TaAlN2 (space group P6_3mc), (11-20) slab | DFT (r2SCAN) | surface energy 1.96 J/m2